First-principles data

formula  symmetry  theory  result
trigonal PbGe7  P3m1, no. 156  PET-OMAD-S (machine-learned potential)  shear modulus (Hill average) 28.49 GPa; Young's modulus (Hill average) 72.80 GPa; elastic constant C11 93.31 GPa; elastic constant C12 37.96 GPa; elastic constant C13 28.77 GPa; elastic constant C33 114.2 GPa
InAl2Sb2As  Imm2  PET-OMAD-S (machine-learned potential)  shear modulus (Hill average) 26.51 GPa; Young's modulus (Hill average) 67.82 GPa